Computed values

bare GaN(11-20), reaction Si2H6(g) → SiH3* + SiH3* (dissociative adsorption; SiH3 goes to the N atom and SiH3 to the Ga atom) at two bonded surface atoms (bare Ga and bare N), slab area 1.14 nm² per cell by r2SCAN+rVV10 (remark: charges from the smooth valence density) → total Bader charge of the atoms that came from the gas (after the step, with any gaseous product gone) 0.68 e
bare surface of noncrystalline InGaZnO4, etch step COF2(g) → COF (on 1 Ga and 1 O) + F (on 2 Zn), with the surface's O-Ga and In-O formed (COF2 breaking its C-F bond), supercell cross-section 1.16 nm² by r2SCAN+rVV10 (remark: one patch of a glass that a learned potential made; the saddle covers only a later part of the step; charges from the smooth valence density) → net Bader charge on the atoms originating from the gas at the transition state -0.20 e